Simulation summary

formula, symmetry, method, result
C15H8Cl2Fe2O7, No. 2, r2SCAN+rVV10, ⟨V_Bader⟩(Fe) 9.0 Å3; ⟨V_Bader⟩(H) 6.2 Å3; ⟨V_Bader⟩(C) 9.4 Å3; ⟨V_Bader⟩(O) 19.2 Å3; ⟨V_Bader⟩(Cl) 28.3 Å3
Au2Cu2Ti3, No. 139, r²SCAN, ⟨V_Bader⟩(Ti) 11.8 Å3; ⟨V_Bader⟩(Cu) 14.0 Å3; ⟨V_Bader⟩(Au) 21.5 Å3
FeLa2Si, No. 160, r2SCAN+rVV10, ⟨V_Bader⟩(La) 35.1 Å3; ⟨V_Bader⟩(Fe) 19.9 Å3; ⟨V_Bader⟩(Si) 22.8 Å3
Sn2AlNi9, No. 123, r²SCAN, ⟨V_Bader⟩(Ni) 12.2 Å3; ⟨V_Bader⟩(Al) 5.2 Å3; ⟨V_Bader⟩(Sn) 14.6 Å3
ZrSeSBr2, P-1, r2SCAN+rVV10, ⟨V_Bader⟩(Zr) 12.7 Å3; ⟨V_Bader⟩(Se) 29.8 Å3; ⟨V_Bader⟩(S) 25.8 Å3; ⟨V_Bader⟩(Br) 33.4 Å3
Zn6Pt2Mg, No. 12, r²SCAN, ⟨V_Bader⟩(Mg) 5.2 Å3; ⟨V_Bader⟩(Pt) 22.5 Å3; ⟨V_Bader⟩(Zn) 13.1 Å3
PbRb3Ge2Cl9, No. 164, r2SCAN+rVV10, ⟨V_Bader⟩(Rb) 31.7 Å3; ⟨V_Bader⟩(Pb) 22.6 Å3; ⟨V_Bader⟩(Ge) 15.2 Å3; ⟨V_Bader⟩(Cl) 33.8 Å3
Y4SnBiSe2, P2/m, r2SCAN+rVV10, ⟨V_Bader⟩(Y) 16.8 Å3; ⟨V_Bader⟩(Sn) 40.8 Å3; ⟨V_Bader⟩(Bi) 41.6 Å3; ⟨V_Bader⟩(Se) 34.0 Å3